We ran r²SCAN on tetragonal PbBiO2At (I4mm, No. 107) and found that its electron band mass is 0.32 m_0.
When rhombohedral Li2TlSbCl6 (R-3, No. 148) is calculated with r2SCAN+rVV10, the electron band mass is 1.00 m_0.
When rhombohedral C33H33Fe3MoO3P3 (R3, No. 146) is calculated with r2SCAN+rVV10, the electron band mass is 3.80 m_0.
We ran r2SCAN+U on tetragonal MnPa2MoO8 (I-4m2, No. 119) and found that its electron band mass is 3.50 m_0.
We ran r2SCAN+U on orthorhombic MnIn2TeO8 (Cmmm, No. 65) and found that its electron band mass is 4.80 m_0.
When weberite-type Ag2MgCrF7 (Imma) is calculated with r2SCAN+U, the electron band mass is 0.64 m_0.
We ran r2SCAN+rVV10 on monoclinic Y2SnSe4 (C2/m, No. 12) and found that its electron band mass is 0.50 m_0.
We ran r²SCAN on orthorhombic Bi4Ti3O12 (Aea2, No. 41) and found that its electron band mass is 1.70 m_0.
We ran r2SCAN+rVV10 on trigonal BaCa2Te3 (P-3m1, No. 164) and found that its electron band mass is 0.38 m_0.
We ran r2SCAN+rVV10 on Tl6Br3ClF2 (C2/m) and found that its electron band mass is 0.34 m_0.
We ran r2SCAN+rVV10 on C5H11NO (P21/c) and found that its electron band mass is 16.00 m_0.
When rhombohedral CuF3 (R-3c, No. 167) is calculated with r²SCAN, the electron band mass is 4.10 m_0.